hexagonal ScCsS$_{2}$ (P6$_{3}$/mmc) (under 3 GPa pressure) was studied in r2SCAN, where its static k value equals 12.6.
Within r2SCAN, NaCl-type BaSe is found to have a static k value of 12.3. Measurements on BaSe (Fm-3m) find a static permittivity of 10.7.